First-principles data

compound	system	method	remark	result
SiOCH, modeled as methylated amorphous SiO2 with 2.8 Si-CH3 and 1.4 OH per nm²	reaction O-H* + BuCCH → O-(BuCCH·H)* (BuCCH = 1-hexyne), 10 Pa gas pressure, 1.45 nm² cell	transition-state theory on HSE06-D3(BJ)//r²SCAN+rVV10	r2SCAN+rVV10 missed its lab check on sticking probabilities; one patch of a glass that a learned potential made; the slab may have a lower form	log10(net TOF / s⁻¹) at 150 °C, without competing reactions -16.3; log10(net TOF / s⁻¹) at 250 °C, without competing reactions -13.4; log10(net TOF / s⁻¹) at 350 °C, without competing reactions -11.4; log10(net TOF / s⁻¹) at 450 °C, without competing reactions -10.0
amorphous Si3N4 with 4.3 NH2 and 4.3 NH per nm²	reaction [C11H19O2]* + HfCp(NMe2)3 → NMe2* + [C11H19O2]Hf(C5H5)(NMe2)2 (HfCp(NMe2)3 = (cyclopentadienyl)tris(dimethylamido)hafnium) at a full inhibitor layer of 2,2,6,6-tetramethyl-3,5-heptanedione (enol) (bound by Hthd + NH2* → C11H19O2* + NH3; 1.7 per nm²), less one molecule per cell,, 1.16 nm² cell, gas at 10 Pa	transition-state theory on ωB97M-V//r²SCAN+rVV10	not checked against measurements; from a constrained structure, not a true saddle; its edge-sharing tetrahedra may be unusually reactive; one patch of a glass that a learned potential made; the final products' energy is unknown; the reference layer relaxed to a lower form; the slab has a lower form; with estimated vibrations	log10(net TOF / s⁻¹) at 150 °C, without competing reactions -56.1; log10(net TOF / s⁻¹) at 250 °C, without competing reactions -46.3; log10(net TOF / s⁻¹) at 350 °C, without competing reactions -39.7
bare W(110)	reaction [C5H7O2]* + HfCpCl3 → Cl* + [C5H7O2]Hf(C5H5)Cl2* (HfCpCl3 = trichloro(cyclopentadienyl)hafnium) at a full inhibitor layer of acetylacetone (enol) (bound by Hacac → C5H7O2* + ½ H2; 2.7 per nm²), 1.48 nm² cell, gas at 10 Pa	transition-state theory on optB88-vdW//r²SCAN+rVV10	not checked against measurements; from a constrained structure, not a true saddle; the product can fall back, so it assumes a further step that takes 1 s; with estimated vibrations	log10(net TOF / s⁻¹) at 150 °C, without competing reactions -18.2; log10(net TOF / s⁻¹) at 250 °C, without competing reactions -16.1; log10(net TOF / s⁻¹) at 350 °C, without competing reactions -15.9